DFT results

Compound; Symmetry; Functional; E_form [eV atom⁻¹]
Li2Sr4(O2)5; P2_1/c, No. 14; DFT (r2SCAN); -1.93